r2SCAN+SOC gives a Pb-for-In substitution (site 1 of 5) in In9Cu11 in P2/m (1 out of 18) a D(E) averaged from about 0.4 eV below to about 0.4 eV above E_F of 0.245 states/eV per atom.
r2SCAN+D3(BJ) predicts that a two-dimensional crystal of GaInSe2 in Pmma (2L) has an electron effective mass m* of 0.17 m0.
GLLB-SC predicts that Zn2CdSSe2 in Cm has a computed band gap of 2.01 eV.
hybrid DFT (HSE06) predicts that a (10-10)-oriented surface of Zn3NiZr2 in P6_3/mmc (4.4 Å thick film) has a computed band gap of 0.00 eV.
r2SCAN+D3(BJ) gives Nb2MoSe6 in C2/m an E_f of -0.84 eV per atom.
DFT (PBEsol) predicts that Pt substituting for Ag (6-fold site) in Ag2S in Cmcm (1 in 16) has a computed widest band gap in the vicinity of the Fermi level of 0.701 eV and a computed energy of the lowest unoccupied state relative to the highest occupied state of 0.000 eV. Experimentally, undoped Ag2S (α) has a band gap of 0.9 eV (bulk, approximate).
SCAN+rVV10 predicts that an As-for-N substitution in CuPdBa2N in P4/mmm (1 out of 6) has a D(E) averaged from about 0.4 eV below to about 0.4 eV above E_F of 0.243 states/eV per atom.
DFT (PBEsol) gives Ni5FeMnCr in Immm (remark: doubtful) a total magnetic moment per atom of 0.70 μ_B/atom.
r2SCAN+rVV10 gives a (100)-oriented surface of Sn2NiMg in Cmmm (4.6 Å thick film) a D(E) averaged from about 0.2 eV below to about 0.2 eV above E_F of 0.562 states/eV per atom.
DFT (PBEsol) gives a Co-for-Al substitution in beta1-AlCu3 (1 out of 8) (remark: doubtful) a substitutional energy of 1.51 eV.
DFT (LDA) gives a (010)-oriented surface of IrSiTe in P2_1/c (6.3 Å thick film) (remark: doubtful: it includes the strain energy of another functional's geometry) a surface energy per unit area of 1.56 J m-2.
rMS-RPBEl predicts that MnMg2Se3 in Cm (remark: not the ground state) has a computed widest band gap in the vicinity of the Fermi level of 1.990 eV and a computed energy of the lowest unoccupied state relative to the highest occupied state of 1.990 eV.